First-principles data

4H-SiC, substitutional Be impurity at the Si site, 4H, charge state -1, S = 1/2, hexagonal Si site, approximately Cs symmetry by r2SCAN on HSE06 geometries => N↑ − N↓ summed over all Be atoms 0.05 electrons, N↑ − N↓ summed over all C atoms 0.92 electrons, N↑ − N↓ summed over all Si atoms 0.04 electrons
I-substituted CdTe (F-43m, 3.12% I occupancy on the Te site, 4.5×10²⁰ cm⁻³), neutral dopant repeated periodically, cell clamped at the dopant-free r2SCAN+rVV10 lattice, SO coupling ignored by TASK on r2SCAN geometries (remark: not checked against measurements) => electron Fermi energy (EF − Ec) from the unperturbed host band structure at the same carrier concentration 0.881 eV, DOS(EF) of the pristine host under equivalent rigid-band electron doping 1.6e+21 per eV per cm³
Mg at the coincidence interface of Cu(111) with Ta-terminated rock-salt TaN(111), substituting on the most compressed Cu site, one solute atom per 0.72 nm², matched at 13:9 surface cells, rotated by 13.9°, TaN strained by -2.3% and -2.3% by DFT (r2SCAN) (remark: not checked against measurements; an idealized interface, with no sites tried inside the TaN; the partner has distorted) => energy of the segregated solute minus that of the solute on a substitutional site in bulk Cu 0.59 eV
AlN, substitutional Zr impurity at the Al site neighboring interstitial N, charge +1, spin 1/2, about C1 symmetry, nucleus: N with 4 Al at 1.86 to 1.91 Å, 2.79 Å from the atom with the most spin by r2SCAN on HSE06 geometries => quadrupolar coupling constant CQ for nitrogen-14 -0.41 MHz, Voronoi spin population of the atom 0.035 electrons
the reaction SiH2Cl2* → SiHCl2* + H* on Si-terminated C54-TiSi2(111) precovered with 10.3 CH3 per nm², 1.36 nm² cell by harmonic transition-state theory on rev-vdW-DF2 (remark: this method missed its lab check on clean surfaces' barriers; the surface itself rearranges; the layer rearranges into a lower form than its reference; an adsorbed state may be short-lived; the layer has a lower arrangement that the search missed; counts from the reactant's rearranged layer; may include a further rebuilding of the surface; the barrier may be too low, as DFT didn't follow the whole path) => log10 k_fwd (s⁻¹) at 200 °C -5.5, log10 k_fwd (s⁻¹) at 300 °C -2.4, log10 k_fwd (s⁻¹) at 400 °C -0.2
rutile TiO2 [P42/mnm], Al on Ti's site next to F on O's site, charge +1, spin 1/2, about C1 symmetry, nucleus: O with 1 Al at 1.94 Å and 2 Ti at 2.16 to 2.17 Å, with the most spin by hybrid DFT (HSE06) => ¹⁷O A_iso -53.0 MHz, ¹⁷O anisotropic HFCC A_aniso (A∥ = A_iso + 2A_aniso) -131 MHz, ¹⁷O nuclear quadrupole coupling e²Qq/h -14.2 MHz, nuclear quadrupole coupling asymmetry η 0.12, Voronoi spin population of the atom 0.884 electrons, Ns↑ − Ns↓ in the atom's PAW sphere 0.013 electrons
nitrogen on oxygen's site with extra hydrogen near the interface of amorphous SiO₂ on amorphous InGaZnO₄, model 2, distance from interface 2 into the amorphous InGaZnO₄: 3.5 Å by hybrid DFT (HSE06) (remark: one site in one model; the passivant doesn't stay bonded at the defect; includes a wider rearrangement of the stack; an unsure charge correction; its depth differs with its charge; this method missed its lab check) => E(+6/+4) − EV, with EV of amorphous InGaZnO₄ 1.06 eV, E(+4/0) − EV, with EV of amorphous InGaZnO₄ 1.13 eV
pristine (111) facet of Pt, ordered monolayer of the phosphonic acid C8H19O3P (R-PO(OH)2 → RPO3H* + ½ H2, R = octyl), 4.28 molecules/nm², 2 per cell by BEEF-vdW on rev-vdW-DF2 geometries (remark: not checked against measurements; includes a rearrangement of the surface) => grafting energy per molecule from the vapour onto the ungrafted surface (favourable when negative) -0.74 eV
hexagonal BN [P6₃/mmc, no. 194], layered hexagonal polymorph, sheared along [11̄00] on (0001) planes, other stresses relaxed by r2SCAN+rVV10 => Cauchy shear stress at 8.8% shear strain 0.36 GPa, Cauchy shear stress at 9.6% shear strain 0.34 GPa, Cauchy shear stress at 10.5% shear strain 0.29 GPa
Si3N4 on the polar faces of GaN, Ga atom (bonded to 3 N at 1.96 to 2.09 Å and 1 Ga at 2.65 Å; 1.8 Å from the defect's centre; 6.2 Å into the GaN from the interface at the Ga face (0001) of GaN) at an N vacancy (charge -1; 6.0 Å into the GaN from the interface at the N face (000-1) of GaN) in a stack by r2SCAN ΔSCF on HSE06 geometries (remark: atoms' shifts narrowly missed their lab check; one small model of the interface) => EB(Ga 2p, with defect) − EB(Ga 2p, same atom without defect) -0.82 eV
atomic Cl on Si-terminated Mo₃Si(110) with 4.4 Cl per nm² preadsorbed, periodic surface cell of 1.35 square nanometres by RPBE//rev-vdW-DF2 (remark: the same calculation in rev-vdW-DF2 missed its lab check on clean surfaces) => adsorption energy E_ads (negative = bound) -2.81 eV, shift in adsorption energy vs. the clean surface (positive if weaker) 0.07 eV
an isolated pair of neutral Lu and Ta atoms, lowest electronic state found by scalar-relativistic r2SCAN => HOMO energy at 0.9 Å -4.91 eV, HOMO energy at 1 Å -4.43 eV, HOMO energy at 1.1 Å -4.27 eV, HOMO energy at 1.2 Å -3.85 eV, HOMO energy at 1.3 Å -3.22 eV, HOMO energy at 1.4 Å -3.35 eV